Simulation summary

## YCrO3 (space group Pnma), +2% biaxial strain in the (100) plane, other dimensions held
r2SCAN meta-GGA results
remark: not the ground state
net magnetic moment μ: 0.60 μB/atom

## Sr2HfNbO6 (space group #123)
MACE-MPA-0 (machine-learned potential) results
V/N: 13.9 Å^3/atom

## LN-type ZnSnO3
HSE06@PBE results
computed direct gap E_g,dir: 3.061 eV
measured: band gap 3.4 eV

## TiNbCo4 (space group #216), +1.2% biaxial strain in the (111) plane
MACE-MPA-0 (machine-learned potential) results
V/N: 12.8 Å^3/atom

## Cd5S4Te (space group #160)
PET-MAD-S 1.6 (machine-learned potential) results
compression modulus: 55 GPa

## HfZrO4 (space group #166)
SevenNet-l3i5 (machine-learned potential) results
V/N: 11.1 Å^3/atom

## CoPd (space group P-6m2)
DFT (PBE) results
remark: doubtful: it includes the strain energy of another functional's geometry
enthalpy of formation: 0.11 eV atom⁻¹

## SiO2 (space group P6322)
DFT (PBEsol) results
a: 5.061 Å
cell parameter along the c axis: 8.595 Å
calculated density: 2.093 g/cm³
avg. NN distance r_NN: 1.613 Å
measured: a = 5.01 Å (β-tridymite (intermediate)); SiO2 (phase not stated): density 2.65 g/cm³ (crystalline)

## Mo3VS8 (space group #44)
PBE+D3(BJ) results
V/N: 17.0 Å^3/atom

## cubic perovskite BaTiO3, +2.25% shear strain between [001] and [110]
PBEsol0 results
computed energy gap: 3.69 eV
measured: unstrained BaTiO3 (Pm-3m): band gap 3.41 eV (thermal gap from high-temperature equilibrium conductivity (above 600 C), conductivity minimum vs PO2)

## Ba2BiNbO6 (space group #123)
DFT (PBEsol) results
density of electronic states g(E) within roughly 0.2 eV on either side of the Fermi level: 0.126 states/eV per atom

## TiTa2C2Si (space group #164)
DFT (PBE) results
remark: doubtful: it includes the strain energy of another functional's geometry
enthalpy of formation: -0.61 eV atom⁻¹

## Hf2ZrTiS8 (space group #10), +4.5% uniaxial strain along [010]
HSE06 hybrid DFT results
computed energy gap: 1.14 eV

## NaLaZr2O6 (space group #121), +3% biaxial strain in the (001) plane
DFT (PBE) results
ε_zz (z normal to the (001) plane): -1.624 %

## ZrNbCN (space group P4mm), -3% uniaxial strain along [001]
MACE-MPA-0 (machine-learned potential) results
E_strained − E_unstrained: 17.57 meV atom⁻¹
tension-positive uniaxial stress: -16.56 GPa

## TaNb3Sb4 (space group #25)
DFT (PBE) results
a: 3.722 Å
length of lattice vector b: 3.757 Å
cell parameter along the c axis: 12.27 Å
calculated density: 9.161 g/cm³
avg. NN distance r_NN: 2.806 Å

## HfZrTiN3 (space group #156), +2.4% uniaxial strain along [11-20]
DFT (PBEsol) results
density of electronic states g(E) within roughly 0.2 eV on either side of the Fermi level: 0.346 states/eV per atom
E_strained − E_unstrained: 7.087 meV atom⁻¹
tension-positive uniaxial stress: 8.848 GPa

## Pb2Si6C7Ge (space group #156)
DFT-LDA results
computed energy gap: 0.00 eV

## CuSeO4 (space group Cmcm)
HSE06 hybrid DFT results
maximum site-projected spin moment: 0.801 μB
measured: CuSeO4 (Pnma): ordered moment 0.9 μB (for Cu, 7.2 K)

## W3Ag (space group P2/m)
EAM (force field) results
lowest ω_opt(Γ) (< 0 if imaginary): 103.6 cm-1

## Ti (space group #225)
MEAM (force field) results
G_Hill: 46.59 GPa
aggregate Young's modulus Y (VRH): 122.3 GPa
elastic stiffness c11: 148.6 GPa
elastic stiffness c12: 88.74 GPa
elastic stiffness c44: 62.68 GPa
ν_VRH: 0.312
measured: Ti (P63/mmc): Poisson's ratio 0.321 (293 K); Ti (hcp, P63/mmc): Young's modulus 116 GPa; Ti (α hcp, P63/mmc): shear modulus 43 GPa

## TiCoNi2Al4 (space group #6)
PET-OMat-S (machine-learned potential) results
compression modulus: 107 GPa

## FeMnB (space group #69)
DFT (PBE) results
net magnetic moment μ: 0.98 μB/atom

## WMoGe2Si2 (space group #12), -1.5% biaxial strain in the (010) plane
PET-OMAD-S (machine-learned potential) results
V/N: 13.8 Å^3/atom